Calculated properties

According to BLYP, Sn2InPd3 [#194] has a theoretical band gap of 0.00 eV.